[ωB97X-D3(BJ)] gaseous ZnBr2⁻, doublet, anion of: zinc dibromide: Zn-Br distance (center to ligand) = 2.425 Å, Br-Zn-Br angle = 117 degrees
[ωB97X-D3(BJ)] the product complex of the gas-phase ligand exchange BBr3 + Zn(C2H5)2 → BBr2CH2CH3 + Zn(C2H5)Br, singlet: Zn-Br distance (bond that the reaction forms) = 2.57 Å, Zn-Br Mayer bond order (bond that the reaction forms) = 0.46